* Nb2VCN2 (space group P3m1): HSE density of states N(E) averaged over approximately E_F ± 0.4 eV 0.324 states/eV per atom
* Ti3ZnCN (space group P-3m1), neutral Zn-on-Ti antisite (next to 3 N), 48-atom cell: GGA-PBEsol density of states N(E) averaged over approximately E_F ± 0.4 eV 0.463 states/eV per atom
* TaNi₆Zn (space group P6̄m2), Va_Ni× (site 1 of 2), 24 atoms per supercell: GGA-PBEsol (remark: doubtful: the average over energy may be far from the value at the Fermi level itself, and can even change the other way) density of states N(E) averaged over approximately E_F ± 0.4 eV 0.780 states/eV per atom
* Ca₂IrPtN₂ (space group Pmmm): r²SCAN density of states N(E) averaged over approximately E_F ± 0.4 eV 0.290 states/eV per atom
* Zr₄AuSnC₂ (space group P6̄m2): GGA-PBEsol density of states N(E) averaged over approximately E_F ± 0.4 eV 0.522 states/eV per atom
* Ti₂ZnN MAX phase, Si_Zn, with 25% silicon: LDA density of states N(E) averaged over approximately E_F ± 0.4 eV 0.545 states/eV per atom
* 1T-SiTe₂: rev-vdW-DF2 (remark: doubtful) density of states N(E) averaged over approximately E_F ± 0.4 eV 0.425 states/eV per atom
* Zr4Rh3Co (space group Pm): HSEsol density of states N(E) averaged over approximately E_F ± 0.4 eV 0.454 states/eV per atom
* SrMg2AuGa (space group I4mm): vdW-DF-C09 density of states N(E) averaged over approximately E_F ± 0.4 eV 0.577 states/eV per atom
* MgAu₆Zn₅ (space group C2/m), Cᵢ×, 24 atoms per supercell: r²SCAN density of states N(E) averaged over approximately E_F ± 0.4 eV 0.260 states/eV per atom
* Mg₃Gd (space group Fm3̄m), Mg_Gd×, 32 atoms per supercell: GGA-PBEsol (remark: not the ground state) density of states N(E) averaged over approximately E_F ± 0.4 eV 1.226 states/eV per atom, degree of spin polarisation around E_F -59.21 %, total magnetization of the cell 50.31 Bohr magnetons, largest on-site spin moment 7.094 Bohr magnetons
* 2H-NbTe₂, Teᵢ×, 24 atoms per supercell: LDA density of states N(E) averaged over approximately E_F ± 0.4 eV 0.487 states/eV per atom
* NaBa₂Ta₃O₉ (space group P3̄m1), S_O (4-fold site), 1 of 18 replaced: MS1 density of states N(E) averaged over approximately E_F ± 0.4 eV 0.208 states/eV per atom
* Hf₂Mn₃Ge (space group R3̄m), Va_Hf×, 24 atoms per supercell: r²SCAN density of states N(E) averaged over approximately E_F ± 0.4 eV 0.872 states/eV per atom, degree of spin polarisation around E_F -39.98 %, total magnetization of the cell 31.64 Bohr magnetons, largest on-site spin moment 3.262 Bohr magnetons
* Ba₃Ta₂O₇ (space group I4/mmm): MVS density of states N(E) averaged over approximately E_F ± 0.4 eV 0.244 states/eV per atom
* HfTi₄N (space group P1̄), Va_Ti× (13-fold site), 36 atoms per supercell: HSE density of states N(E) averaged over approximately E_F ± 0.4 eV 0.562 states/eV per atom